Calculations on the reaction Si-H* + SiH2(NMe2)2 → Si-SiH2(NMe2)* + HNMe2 (ligand exchange on a hydrogen-ended surface) on Si(100)-2×1 fully terminated by H–Si–Si–H dimers (1.18 nm² surface cell) with r2SCAN+rVV10 (remark: not checked against measurements; a higher saddle may lie on the way; includes a rearrangement after desorption) yield an overall E_a (max. rise from any state to a later state, incl. desorption) of 1.01 eV.
Calculations on a free-standing (110) film of 10 cation layers cut from rock salt (Fm-3m) GaN (2×2 cell, with 3 H2O taken up on each face per 50 Å² cell) with r2SCAN+rVV10 (remark: not checked against measurements; the film's outer layers changed phase) yield a mean cation–anion bond length in cation layer 1 (numbered from the surface, average of the two faces) of 1.921 Å, a mean cation–anion bond length in cation layer 2 (numbered from the surface, average of the two faces) of 1.962 Å, a mean cation–anion bond length in cation layer 3 (numbered from the surface, average of the two faces) of 2.087 Å, a mean cation–anion bond length in cation layer 4 (numbered from the surface, average of the two faces) of 2.094 Å and a mean cation–anion bond length in cation layer 5 (numbered from the surface, average of the two faces) of 2.107 Å.
Calculations on Mn on a lattice site in diamond (C) (charge +1, spin 1, about C3v symmetry, nucleus: C with 4 C at 1.54 Å, 3.56 Å from the atom with the most spin, mean of 6 alike) with PBEsol on HSE06 geometries yield an isotropic ¹³C hyperfine coupling constant of 0.13 MHz, a ¹³C anisotropic hyperfine parameter b (A∥ = a + 2b) of 0.48 MHz and a spin density integrated over the atom's Voronoi cell of 0.000 electrons.
Calculations on the wet-etch step in which aqueous OH⁻ and N(CH3)4⁺ together break the Si-Ge bond of the SiGe model Si(GeH3)2(OH)-GeH3 (3 additional explicit water molecules, 1 M preassociated etchant, associative pathway) with ωB97M-V/SMD//B3LYP-D4 (remark: this method missed its lab check) yield a relative electronic energy of the pre-reactive complex (separated reactants set to zero) of -92.9 kJ mol⁻¹, an electronic energy of TS1 (Si–O bond formation) relative to the isolated reactants of -39.0 kJ mol⁻¹, an electronic energy of intermediate 1 (adduct) referenced to the infinitely separated reactants of -76.2 kJ mol⁻¹, an electronic energy of the post-cleavage intermediate Int2 (new ligand on the central atom) relative to the separated-reactant asymptote of -95.1 kJ mol⁻¹, an electronic energy of TS3 (H transfer) relative to the separated reactants of -70.7 kJ mol⁻¹ and an electronic energy of the product complex relative to the isolated reactants of -150.2 kJ mol⁻¹.
With DD-r2SCAN, we obtain for the P-P pair (P_Si–P_Si) in zircon-type ZrSiO4 (lowest-energy configuration for each charge state) (remark: the pair may not be bound; not checked against measurements) a lowest diagonal component of the elastic dipole tensor in its principal axes, for charge state +2 and a Fermi level at the valence band edge (positive if it swells the crystal) of -10.9 eV, a middle eigenvalue of the elastic dipole tensor, charge state +2, E_F at the valence band maximum (positive for lattice expansion) of -2.5 eV and a maximum principal elastic dipole, charge +2, E_F − E_VBM = 0 (positive for expansion) of -2.3 eV.
Calculations on the Pd interstitial (Pd_i) in CuAu-ordered Ga0.5Al0.5As (alloy with ordered site occupancies) with r2SCAN with HSE06 band edges (remark: a lower state may be missing; such peaks were too low in GaN) yield a peak emission energy E_em for electron capture at charge +1 (if radiative) of 1.44 eV.
Calculations on the H interstitial (H_i) in alpha-BeO (overall spin moment 0 μB when the defect charge is +1, 1 μB when it is 0, metastable arrangement when it is 0) with r2SCAN meta-GGA (remark: one charge is never the lowest (negative U); from an extrapolated curve; such values missed their lab check) yield a reorganization energy in charge state 0, from the optimized geometry of charge state +1 of 3.02 eV and a S (q = 0, from the q = +1 geometry) of 35.
With r2SCAN+rVV10 on rescaled rev-vdW-DF2 geometries, we obtain for the S adatom on the stepped Ir(211) surface (S coverage 1.4 atoms/nm², lowest-energy site) (remark: the same calculation in rev-vdW-DF2 missed its lab check on pure metals) a binding energy of S on the surface with respect to gaseous H2S − H2 (negative when exothermic) of -2.63 eV.
Calculations on gaseous Au(C9H18N2)(hmds) (C9H18N2 has SMILES CC(C)N1[C-]=[N+](C(C)C)CC1) (from the crystal with space group C2/c, 2 formula units per primitive cell) with rev-vdW-DF2 yield a lowest harmonic wavenumber of 13 cm^-1.
With r2SCAN meta-GGA, we obtain for a Ga atom (with a share of the trapped electrons; neighbours O at 1.88, 1.92 and 1.96 Å; nearest metal In at 2.77 Å; 1.6 Å from the defect) at an O vacancy (charge 0; the missing O was bonded to 2 In and 1 Ga; nearest metals Ga at 1.6 Å, In at 2.0 Å, In at 2.6 Å, In at 3.1 Å and In at 3.4 Å) in amorphous oxide of In and Ga in the atomic ratio 2:1 (remark: not checked against measurements; a learned potential made the glass; with the core hole its sign may differ) an initial-state contribution to the Ga 1s binding energy shift from the average over Ga atoms in the defect-free film of 0.15 eV and a Ga 1s BE shift (initial state only, same atom, defective minus pristine) of 0.19 eV.
With HSE06 on r2SCAN geometries, we obtain for an O atom (bonded to 2 In and 1 Ga; 2.94 Å from the defect) at an O vacancy with one H 3.5 Å away (charge -1; as H on metal; the missing O was bonded to 1 Ga and 3 Zn; the metals nearest to the vacant site are Zn at 1.5 Å, Ga at 1.7 Å, Zn at 2.0 Å, In at 3.3 Å and Ga at 3.5 Å) in amorphous In-Ga-Zn oxide (In:Ga:Zn = 3:2:1) (remark: such values missed their lab check; a learned potential made the glass; metals trap two of the electrons, and in HSE06 such forms are almost never as stable as charge +1) an electric quadrupole coupling constant C_Q of the O-17 nucleus of 5.76 MHz.
Calculations on the reaction O-Zr(NMe2)3* + H2O → O-Zr(NMe2)2(OH)* + HNMe2 (co-reactant's ligand exchange; following O-H* + Zr(NMe2)4 → O-Zr(NMe2)3* + HNMe2; the grafted Zr is bonded to one O and two OH of the surface) on hydroxylated α-Al2O3(0001) with 15.3 bridging OH per nm² (1.37 nm² surface cell) with RPBE//r2SCAN+rVV10 (remark: r2SCAN+rVV10 missed its lab check on barriers; a lower path may exist) yield an E_a from an intermediate of 0.66 eV, a saddle-point energy relative to the reactant asymptote of 0.17 eV, a reverse activation barrier from an intermediate of 0.69 eV and an overall E_a (max. rise from any state to a later state, incl. desorption) of 0.66 eV.
Calculations on penetration of atomic oxygen into the aluminum-terminated (100) surface of RuAl (O overlayer of areal density 5.6 nm⁻² (4 atoms per cell), most weakly held atom penetrating from its optimal site no more than 2.15 Å beneath the surface to its optimal site 2.15 to 4.3 Å beneath it, remainder left adsorbed) with RPBE on rescaled rev-vdW-DF2 geometries (remark: not checked against measurements; metastable, as a structure with another adatom moved lies lower; a lower minimum on the outer side makes the barrier from there higher; the saddle leads to a state with another adatom moved; not the effective barrier, as the route passes a lower minimum that would trap the atom) yield a saddle-point energy relative to the initial site, ZPE not included of 1.14 eV.
Calculations on the Al-Ti pair (Al on Ru's site and Ti on Ru's site) in Ru (space group P63/mmc) (96-site supercell) with PBEsol on rescaled r2SCAN geometries (remark: the same calculation in r2SCAN missed its lab check on indium's pairs in Cu and Ag) yield an E_bind for the most energetically favourable geometry found (positive if bound) of 0.047 eV.
With PBEsol on r2SCAN geometries, we obtain for Zr on Mo's site in amorphous MoN (mean over sites) (remark: not checked against measurements; a learned potential made the glass; the glass settled further at some sites; sites were chosen for an easy hop of the host's atom) an E_m into a neighbouring V_Mo of 0.75 eV.
With RPBE//rev-vdW-DF2, we obtain for atomic I adsorbed on Si-terminated Mo3Si(110) precovered with 5.9 I per nm² (1.35 nm² cell) (remark: the same calculation in rev-vdW-DF2 missed its lab check on clean surfaces) an E_ads (negative if bound) of -0.45 eV and a shift in adsorption energy vs. the clean surface (positive if weaker) of 1.57 eV.